DFT results

compound; space group; case; functional; remark; result
TaMn2Ge; Fm-3m, No. 225; (110)-oriented surface, d_slab = 10.4 Å; r2SCAN; -; "mean distance to the nearest neighbour 2.621 Å; distance between the film's outermost nuclei 8.817 Å; shortest distance between two atoms 2.588 Å"
Sc4FeBi; C2/c, No. 15; (001)-oriented surface, d_slab = 10.3 Å; r2SCAN; -; "mean distance to the nearest neighbour 2.585 Å; distance between the film's outermost nuclei 9.463 Å; shortest distance between two atoms 2.369 Å"
TaCoTe5; Cmcm, No. 63; two-dimensional (2D) nanosheet, 1-layer; r2SCAN+rVV10; -; "mean distance to the nearest neighbour 2.619 Å; height between the outermost atoms 4.571 Å; lattice constant a 3.638 Å; lattice constant b 15.12 Å"
YTaAl; P4/nmm, No. 129; (100)-oriented surface, d_slab = 10.1 Å; r2SCAN; -; "mean distance to the nearest neighbour 2.836 Å; distance between the film's outermost nuclei 8.394 Å; shortest distance between two atoms 2.718 Å"
Ti6RuFe; I4/mmm; (100) surface, 10.6 Å film; r2SCAN; -; "mean distance to the nearest neighbour 2.576 Å; distance between the film's outermost nuclei 8.503 Å; shortest distance between two atoms 2.440 Å"
Zr2MoCu; -; (110) film, about 7 Å thick, with Ni for the outermost Cu; PBEsol; -; "mean distance to the nearest neighbour 2.722 Å; height between the outermost atoms 4.650 Å; distance from a replaced site to the nearest atom of the rest of the film 2.612 Å"
MnGeTe3; R-3, No. 148; two-dimensional (2D) nanosheet, 2 ML; r2SCAN+rVV10; -; "mean distance to the nearest neighbour 2.596 Å; height between the outermost atoms 10.46 Å; mean spacing of the layers 6.875 Å"
Pt4Ni; I4/m; (110) surface, 12.9 Å film; r2SCAN; -; "mean distance to the nearest neighbour 2.642 Å; distance between the film's outermost nuclei 11.68 Å; shortest distance between two atoms 2.567 Å"
Co2ZnSi; P4/mmm, No. 123; (110)-oriented surface, d_slab = 11.4 Å; r2SCAN; -; "mean distance to the nearest neighbour 2.344 Å; distance between the film's outermost nuclei 9.811 Å; shortest distance between two atoms 2.251 Å"
Sr2In2Al; C2/m, No. 12; (001)-oriented surface, d_slab = 10.5 Å; r2SCAN; -; "mean distance to the nearest neighbour 3.074 Å; distance between the film's outermost nuclei 8.474 Å; shortest distance between two atoms 2.822 Å"
YCu4Zn2; I4/mmm, No. 139; (100)-oriented surface, d_slab = 6.4 Å; r2SCAN; -; "mean distance to the nearest neighbour 2.457 Å; distance between the film's outermost nuclei 5.369 Å; shortest distance between two atoms 2.369 Å"
HoSI; Pmmn, No. 59; two-dimensional (2D) nanosheet, 1-layer; rVV10; doubtful: the cells may be in different spin or electronic states, so their differences needn't come from the stated change; "mean distance to the nearest neighbour 2.832 Å; lattice constant b 5.339 Å"